## Ge6Si5C [P3m1], at 20 GPa
GFN1-xTB (tight binding) results
calculated Eg: 0.00 eV

## InAlN2 [R3m]
DFT (PBE) results
bulk modulus: 150 GPa

## RbLiTa2O6 [Fm-3m]
DFT (PBEsol) results
polycrystalline Poisson's ratio ν (Hill average): 0.251
aggregate compressional wave velocity VP: 7.137 km/s
transverse acoustic velocity vT in polycrystalline form: 4.114 km/s
θD^el: 584.0 K

## FeAsCl [Pmn2_1]
DFT (PBEsol) results
calculated Eg: 0.34 eV

## Fe2CoMn [R3m], -0.5% biaxial strain in the (0001) plane
DFT (PBE) results
remark: doubtful
density of states within about 0.2 eV of the Fermi energy: 1.431 states/eV per atom
Fermi velocity averaged over the Fermi surface: 2.471 10⁵ m/s
spin polarization near EF: -5.79 %
largest local magnetic moment (spin contribution): 2.155 μ_B
strain energy: 0.818 meV/atom
average in-plane stress (tensile positive): -1.956 GPa

## NaLiTa2O6 [R3]
DFT (PBE) results
remark: doubtful
direction-averaged hole mass mh (harmonic mean): 2.523 mₑ

## WMo3S8 [Pmm2]
rev-vdW-DF2 results
E_form: -1.02 eV per atom

## Sc2TaVO8 [I-4]
r²SCAN+rVV10 results
electron effective mass: 3.42 mₑ